## Al(N(CH3)2)2F surface species on the (Al,Rh)-terminated RhAl(110) facet
detailed balance with unit sticking on RPBE//rev-vdW-DF2 results
remark: the same calculation in rev-vdW-DF2 missed its lab check on binding energies
log10(k_des/s⁻¹) at 200 °C: 7.7
log10(k_des/s⁻¹) at 300 °C: 9.8
log10(k_des/s⁻¹) at 400 °C: 11.2

## a-SiO2 with a surface OH coverage of 4.1 per nm², reaction [C6H4N3]* + HfCp(NMe2)3 → NMe2* + [C6H4N3]Hf(C5H5)(NMe2)2 (HfCp(NMe2)3 = (cyclopentadienyl)tris(dimethylamido)hafnium) at a full inhibitor layer of benzotriazole (bound by benzotriazole + OH* → C6H4N3* + H2O; 2.1 per nm²), 1.45 nm² cell
r²SCAN+rVV10 results
remark: an unconfirmed saddle; one patch of a glass that a learned potential made; the slab has a lower form
shorter forming-or-breaking Hf-N distance at the TS: 2.20 Å
longer reacting Hf-N distance at the transition state: 3.51 Å
shorter forming-or-breaking N-Si distance at the TS: 1.81 Å
longer reacting N-Si distance at the transition state: 2.66 Å

## Ge(111) surface with each topmost Ge atom bonded to one H atom, etch step (*Ge)3GeF + HF(g) + HF(g) → (*Ge)2GeF2 + *GeH + HF(g) (HF breaking the Ge-Ge back bond, with a second HF as the proton's relay), 1.25 nm² cell
RPBE//r²SCAN+rVV10 results
remark: not checked against measurements
coadsorption energy E_coads of both reactant molecules (negative = bound): -0.41 eV
overall reaction energy (isolated reactants to isolated products): 0.75 eV
energy of the adsorbed products relative to the separated reactants: 0.60 eV
desorption energy of the gas-phase product: 0.15 eV

## gaseous AlCl(NH2)⁺, cation of: amidochloroaluminium
ωB97M-V//ωB97X-D3(BJ) results
multiplicity of the electronic ground state: 1

## Cl-covered Si0.5Ge0.5(100)-(2×1) in which both atoms of every dimer carry one Cl each, reaction SiHCl3 → SiHCl2* + Cl* (opening one of the surface's Si-Ge bonds), 1.22 nm² cell
rev-vdW-DF2//r²SCAN+rVV10 results
remark: r2SCAN+rVV10 missed its lab check on barriers; a lower path may exist; one random arrangement of the alloy
surface reaction barrier starting from the adsorbed state: 2.50 eV
ETS − E(separated reactants): 2.25 eV

## Se adatom on a freestanding h-BN monolayer
hybrid DFT (HSE06) results
remark: such sites, shapes and spins missed their lab check
net spin polarization N_↑ − N_↓ in the +1 charge state: 1 Bohr magnetons
shortest Se–N interatomic distance at charge +1: 1.95 Å
Bader (QTAIM) charge of the Se atom, q = +1: 0.43 e
net spin polarization N_↑ − N_↓ in the 0 charge state: 0.0 Bohr magnetons
shortest Se–N interatomic distance at charge 0: 2.04 Å
Bader (QTAIM) charge of the Se atom, q = 0: -0.17 e

## aqueous [CoCl4(OH)]²⁻, trigonal bipyramidal, quintet
ωB97M-V/SMD//B3LYP-D4 with 12 explicit outer waters results
total intrinsic atomic orbital (IAO) charge on the outer waters: -0.40 e

## α-Al2O3 (R-3c, no. 167), V_Al center, charge +1, spin 1, about C1 symmetry, nucleus: Al with 6 O at 1.82 to 1.98 Å, 1.93 Å from the atom with the most spin
PBEsol on HSE06 geometries results
remark: the state is in doubt
aluminum-27 nuclear quadrupole coupling eQV_zz/h: 3.28 MHz
spin density integrated over the atom's Voronoi cell: -0.003 electrons

## gaseous SbCl2(NH2)
PBE0-D3(BJ) results
permanent dipole moment: 2.68 D
energy of the highest occupied molecular orbital: -8.15 eV
calculated HOMO-LUMO energy gap: 6.43 eV
zero point energy: 72.5 kJ mol⁻¹
standard molar entropy at 298 K: 355 J/(mol K)
strongest infrared absorption peak, harmonic wavenumber: 520 cm^-1

## amorphous In-Ga oxide (In:Ga = 3:1), In atom (bonded to 5 O; to 6 O without the defect; 2.96 Å from the defect) at interstitial H (charge -1; as a hydroxyl; nearest metals In at 2.5 Å, In at 2.5 Å, In at 2.8 Å, In at 3.0 Å and In at 3.1 Å)
DFT (r2SCAN) results
remark: such values missed their lab check, which had only other elements; a learned potential made the glass; it may ionize in a larger cell; metals trap two of the electrons, and in HSE06 such forms are almost never as stable as charge +1; includes a lasting rearrangement of the glass
C_Q(¹¹⁵In): -262 MHz
electric-field-gradient (EFG) asymmetry η: 0.64

## reaction Ru(CH2CHCH2)2(cod)* + O* → Ru(CH2CHCH2)(CH2CHCH)(cod)* + OH* on Ru(0001), cod: 1,5-cyclooctadiene
RPBE//rev-vdW-DF2 results
remark: this method puts whole depositions too far uphill
reaction energy with each species adsorbed separately: -0.60 eV

## gaseous InH2(SiMe3), name: dihydrido(trimethylsilyl)indium
ωB97M-V//ωB97X-D3(BJ) results
Si 3p contribution to the orbital from which the electron is removed in vertical ionisation: 32 %
In 5p contribution to the orbital from which the electron is removed in vertical ionisation: 25 %
H 1s contribution to the orbital from which the electron is removed in vertical ionisation: 22 %
C 2p contribution to the orbital from which the electron is removed in vertical ionisation: 10 %
fraction of the vertically ionized orbital outside the occupied free-atom shells: 5 %
RMS radius of the orbital vacated by vertical ionization: 2.2 Å

## isolated neutral Mo–Pt atom pair, lowest electronic state found, relative to the separate atoms
scalar-relativistic LDA results
remark: not checked against measurements
interatomic potential at 0.35 Å: 10895.7 eV
interatomic potential at 0.4 Å: 7478.8 eV
interatomic potential at 0.45 Å: 5207.4 eV
interatomic potential at 0.5 Å: 3689.5 eV
interatomic potential at 0.6 Å: 1995.7 eV
interatomic potential at 0.7 Å: 1151.5 eV

## CuS2 (Pnnm), r2SCAN structure, axes c < a < b
PBEsol + Boltzmann transport with a constant mean free path results
remark: the same calculation in r2SCAN missed its lab check
295 K Hall concentration (unsigned, from the mean Hall coefficient): 3.68 ×10²² cm⁻³
Hall mobility μH at 295 K per nanometer of mean free path: 1.39 cm² V⁻¹ s⁻¹

## hydroxylated monoclinic ZrO2(-111), with 4.5 bridging OH per nm², reaction O-[C5H13O2Si]* + Hf(NMe2)4 → O-Hf(NMe2)3* + [C5H13O2Si]NMe2* (Hf(NMe2)4 = tetrakis(dimethylamido)hafnium) at a full inhibitor layer of trimethoxy(propyl)silane (bound by Si(nPr)(OMe)3 + H* → SiC5H13O2* + CH4O; 2.3 per nm²), less one molecule per cell,, 1.33 nm² cell, gas at 10 Pa
transition-state theory on r²SCAN+rVV10 results
remark: not checked against measurements; from a constrained structure, not a true saddle; the true top may be higher; with estimated vibrations
base-10 logarithm of the Arrhenius A factor for reaction from the adsorbed precursor state in s⁻¹ at 250 °C: 13.1
log10 of the surface reaction rate constant relative to the adsorbed state, k in s⁻¹, T = 250 °C: -13.7

## free-standing HfO2 slab (parent phase: polar orthorhombic Pca21, orientation: (110), cation layers: 8), polar axis c, 1×2 cell, bare
r²SCAN+rVV10 results
remark: not checked against measurements
average nearest-neighbour bond length in cation plane 1 counted inwards from the surface (mean of upper and lower faces): 2.061 Å
average nearest-neighbour bond length in cation plane 2 counted inwards from the surface (mean of upper and lower faces): 2.126 Å
average nearest-neighbour bond length in cation plane 3 counted inwards from the surface (mean of upper and lower faces): 2.126 Å
average nearest-neighbour bond length in cation plane 4 counted inwards from the surface (mean of upper and lower faces): 2.131 Å

## reaction CCHC(C)O* + O* → CCC(C)O* + OH* on the Mo(110) surface
rev-vdW-DF2 results
transition-state C–H bond length for the bond being broken: 1.56 Å
H-O bond length in the transition state (forming bond): 1.17 Å
magnitude of the TS imaginary frequency with the slab atoms held fixed: 1334 cm^-1
net charge on the adsorbate at the saddle point (Bader partitioning): -3.18 e
zero-point energy contribution to the forward activation barrier: -0.15 eV

## aqueous [NbOF3(OH)(H2O)]⁻, distorted octahedral, singlet
B3LYP-D4/C-PCM with no outer waters results
highest ν_harm: 3831 cm^-1

## an O vacancy near the interface of amorphous HfO2 on amorphous InGaZn4O7, 1.8 Å into the amorphous HfO2 from interface 1, total charge +2, reaction: H in the O vacancy + H on a nearby anion → the vacancy + H2
HISS + transition-state theory with a kT/h prefactor results
remark: one path at one site in one model; may include a change elsewhere in the stack; not checked against measurements
common logarithm of the zero-point-corrected back-reaction rate in s⁻¹ at 125 °C: 1.2
common logarithm of the zero-point-corrected back-reaction rate in s⁻¹ at 400 °C: 6.2

## detachment of acac from SiH in SiHOC(CH3)(CHC(CH3)(O))* on Ir(111), with both fragments remaining adsorbed, acac: acetylacetonate
rev-vdW-DF2 results
remark: this method missed its lab check
activation barrier relative to the adsorbed reactant: 0.63 eV

## CCl⁺ formation from gas-phase ClCN (e⁻ + ClCN → CCl⁺ + N + 2e⁻), parent molecule: cyanogen chloride
B2GP-PLYP-D3(BJ)//ωB97X-D3(BJ) results
remark: this method's mean absolute error is over its lab check's limit
thermochemical onset at 0 K: 16.80 eV

## cleavage of the Ga–N bond by NH3 in water for the Ga(OH)2(H2O)-NHGa(OH)2(H2O) cluster model of GaN, 3 further explicit waters, etchant at 1 mol/L, a path on which the metal first binds the new group
LC-ωPBE-D3(BJ)/SMD//B3LYP-D4 results
remark: this method missed its lab check; the change with temperature is unreliable; the metal has fewer neighbors than in many solids, so may react far more easily than its film; the metal may hold too few waters; ωB97M-V's barriers on metals are below measured ones; forms with a further bridge, which can be much lower, were left out
log10 of the Eyring rate constant per bond (s⁻¹) at 80 °C and 1 M etchant: 3.2

## the gas-phase dissociative ionization e⁻ + WF5(OSiMe3) → WF5⁺ + OSiMe3 + 2 e⁻
r²SCAN-D4//ωB97X-D3(BJ) results
remark: not checked against measurements
thermochemical onset at 0 K: 13.58 eV

## polar orthorhombic Hf0.5Zr0.5O2 (space group 29) with a cation-site Ce fraction of 6.25%, (001) film at +1% biaxial strain, one quasi-random Hf15Zr15Ce2O64 cell, uniform polarization reversal with the polar and spacer layers swapping roles
DFT (r2SCAN) results
remark: not checked against measurements; the band's highest image may be no saddle
polarisation switching barrier: 53.0 meV per formula unit